1. cubic CeO₂ (111) on B1 LiF (100): r2SCAN+rVV10 work of separation 0.449 J/m², shortest distance across 2.04 Å, interface dipole 0.420 eV